Simulation summary

Q: What does r²SCAN+D3(BJ)-ATM give for Cl2 O1 S1 (space group P2$_{1}$/m) (remark: without LO-TO splitting)?
A: The highest zone-center phonon frequency is 1246 cm⁻¹.